r²SCAN molecular dynamics predicts that one impact of a neutral 15 eV Ar atom on bare Si(100)-p(2×2) surface with asymmetric dimers (incident along the normal, on a line that passes 1.79 Å from Si at the top and 0.84 Å from Si 1.4 Å below the top, slab at 0 K) (remark: not checked against measurements; one trajectory, not a mean) has an E_kin(reflected Ar) of 3.05 eV, a reflected Ar energy as a percentage of its incident energy of 20.3 %, an angle of emergence of the backscattered Ar from the normal of 20 degrees and a θ_scat of reflected Ar (measured from the incident direction) of 160 degrees.